First-principles data

compound & case & theory & remark & percentage of surface area on (011) facets [%] \\
\hline
Wulff shape of polar orthorhombic (Pca21) HfO2 & polar axis c, bare, built from the faces (001), (010), (011), (100), (101), (110), (111) & r²SCAN+rVV10 & not checked against measurements & 2 \\